First-principles data

According to r²SCAN, HfZr2O in C2/c, No. 15 has a calculated band gap of 0.00 eV.
According to HSE06, La4Bi2O9 in P1, No. 1 has a calculated band gap of 3.65 eV.
According to HSE06+D3, Nd3Au3Bi4 in I-43d, No. 220 (remark: 4f levels left out) has a calculated band gap of 0.80 eV.
At the HSE06 level, Bi2SnTe4 in R-3m (remark: without spin-orbit coupling) shows a calculated band gap of 0.83 eV.